First-principles data

the reaction Ir(C2H4)2(Cp)* → Ir(C2H4)(Cp)* + C2H4* on Ir(211) precovered with 7.7 CO per nm², 1.82 nm² cell
functional: optB88-vdW//rev-vdW-DF2
remark: the same calculation in rev-vdW-DF2 missed its lab check on clean surfaces' barriers; any barrier to entering the layer is left out
transition-state energy relative to the gas-phase reactant: -1.73 eV